rev-vdW-DF2 run on Si(CH3)3(OC(CH3)(CHC(CH3)(O))) adsorbed on Co(0001) finished: d_min(C–Co), adsorbate C to surface Co = 1.97 Å, d_min(O–Co), adsorbate O to surface Co = 2.02 Å, length of the longest C-C bond within the adsorbed species = 1.51 Å, longest C-O bond length in the adsorbate = 1.43 Å, r(O–Si) within the adsorbate = 1.72 Å, longest Si-C bond length in the adsorbate = 1.87 Å